CdI2-type FeBr2 (P-3m1) by r²SCAN -> density of states within about 0.2 eV of the Fermi energy 0.820 states/eV per atom, mean Fermi velocity ⟨v$_F$⟩ 1.566 10⁵ m/s, spin polarization P close to the Fermi level -100 %, largest local magnetic moment (spin contribution) 3.577 Bohr magnetons; vs lab value: ordered moment = 4.2 μB (for Fe, 4.2 K)
B19 MoIr (Pmma), -2% uniaxial strain along [010] by PBEsol -> density of states within about 0.2 eV of the Fermi energy 0.681 states/eV per atom, mean Fermi velocity ⟨v$_F$⟩ 5.732 10⁵ m/s, energy relative to the unstrained structure 11.60 meV/atom, applied uniaxial stress (σ > 0 for tension) -13.22 GPa
HgSnSeTe (Pmm2), -3% [001] uniaxial strain, lateral dimensions fixed by r²SCAN -> density of states within about 0.2 eV of the Fermi energy 0.191 states/eV per atom, mean Fermi velocity ⟨v$_F$⟩ 7.356 10⁵ m/s, energy relative to the unstrained structure 2.389 meV/atom, applied uniaxial stress (σ > 0 for tension) -0.969 GPa
Cr$_2$PGe (P$\bar{6}$m2) by LDA -> density of states within about 0.2 eV of the Fermi energy 0.655 states/eV per atom, mean Fermi velocity ⟨v$_F$⟩ 2.381 10⁵ m/s